First-principles data

Task: estimate the HSE result for K<sub>2</sub>ScInO<sub>4</sub> [P2/m].
Answer: a-axis length 5.668 Å, length of lattice vector b 3.263 Å, length of lattice vector c 6.426 Å, mass per unit volume 4.419 g cm⁻³, mean nearest-neighbour (NN) spacing 2.308 Å and average distance between K and its 6 nearest neighbours 2.717 Å

Q: What does r²SCAN give for a Hg substitutional on Al in ZnAlAsS [R3m] (1 of 16 replaced)?
A: The a-axis length is 3.935 Å, the length of lattice vector c is 19.18 Å, the average nearest-neighbor distance at the 4-coordinate dopant site is 2.575 Å and the volume change per atom is 0.739 %.

Q: What does r²SCAN give for a Sc substitutional on Ca in CaTi<sub>2</sub>O<sub>4</sub> [Cmcm] (1 of 6 replaced)?
A: The a-axis length is 3.059 Å, the length of lattice vector b is 9.680 Å, the length of lattice vector c is 10.02 Å, the average nearest-neighbor distance at the 6-coordinate dopant site is 2.202 Å and the volume change per atom is -0.767 %.

Task: estimate the r²SCAN+D3(BJ) result for TiSnS<sub>3</sub>Se [P3m1].
Answer: a-axis length 3.583 Å and length of lattice vector c 23.80 Å

Q: What does r²SCAN give for LuAg<sub>4</sub> [C2/m]?
A: The a-axis length is 9.468 Å, the length of lattice vector b is 4.151 Å and the length of lattice vector c is 6.695 Å.

Q: What does GGA-PBEsol give for MnPt<sub>6</sub>Ni<sub>5</sub> [P2/m]?
A: The a-axis length is 4.488 Å, the length of lattice vector b is 5.370 Å, the length of lattice vector c is 6.461 Å, the mass per unit volume is 16.22 g cm⁻³, the mean nearest-neighbour (NN) spacing is 2.607 Å and the lattice angle β of the conventional cell is 92.88 degrees.

Q: What does GGA-PBEsol give for a Cr substitutional on Fe (next to 4 Co, 4 Fe and 4 Pd) in Fe<sub>5</sub>Co<sub>2</sub>Pd<sub>2</sub>Ni [P4/mmm] (20% Cr-doped)?
A: The a-axis length is 2.588 Å, the length of lattice vector c is 17.48 Å, the average nearest-neighbor distance at the 12-coordinate dopant site is 2.554 Å and the volume change per atom is -1.118 %.

Task: estimate the r²SCAN result for an As substitutional on Te (site 1 of 5) in Mg<sub>2</sub>Cd<sub>2</sub>ZnTe<sub>5</sub> [Cm] (1 of 15 replaced).
Answer: a-axis length 7.827 Å, length of lattice vector b 4.523 Å, length of lattice vector c 18.71 Å, average nearest-neighbor distance at the 4-coordinate dopant site 2.560 Å and volume change per atom -1.696 %

Q: What does r²SCAN give for an In substitutional on vanadium in TaVO<sub>5</sub> [Pnma] (1 of 4 replaced)?
A: The a-axis length is 12.04 Å, the length of lattice vector b is 5.586 Å, the length of lattice vector c is 7.075 Å, the average nearest-neighbor distance at the 4-coordinate dopant site is 2.008 Å and the volume change per atom is 3.327 %.

Q: What does r²SCAN give for a N substitutional on P in Al<sub>4</sub>PAsSb<sub>2</sub> [Pmm2] (1 of 4 replaced)?
A: The a-axis length is 4.098 Å, the length of lattice vector b is 8.205 Å, the length of lattice vector c is 5.801 Å, the average nearest-neighbor distance at the 4-coordinate dopant site is 2.015 Å and the volume change per atom is -3.886 %.

Task: estimate the r²SCAN result for a Te substitutional on Se in PtBi<sub>2</sub>Se [R-3m] (1 of 7 replaced).
Answer: a-axis length 4.075 Å, average nearest-neighbor distance at the 6-coordinate dopant site 3.172 Å and volume change per atom 1.357 %

Task: estimate the r²SCAN result for a Lu substitutional on Sr in B1 SrO (1 of 16 replaced).
Answer: a-axis length 5.132 Å, average nearest-neighbor distance at the 6-coordinate dopant site 2.336 Å and volume change per atom -2.152 %